DFT results

Sr-doped antipolar orthorhombic Pbca ZrO2 with 6.25% Sr on the cation sites and 3.12% charge-compensating O vacancies on the O sites, coherent with the (001) plane of the polar phase at +2% biaxial strain, in its own most stable orientation, one SQS supercell (Zr30Sr2O62); PBEsol (remark: not checked against measurements); shortest pseudocubic lattice parameter 4.989 Å; bpc (apc ≤ bpc ≤ cpc) 5.158 Å; long-axis lattice parameter of the pseudocubic cell 5.384 Å
monoclinic (P21/c) Hf0.5Zr0.5O2 with Sc on 3.12% of the cation sites and H on 1.56% of the anion sites, stress-free, one quasi-random Zr16Hf15ScO63H cell; PBEsol (remark: not checked against measurements); shortest pseudocubic lattice parameter 5.114 Å; bpc (apc ≤ bpc ≤ cpc) 5.188 Å; long-axis lattice parameter of the pseudocubic cell 5.283 Å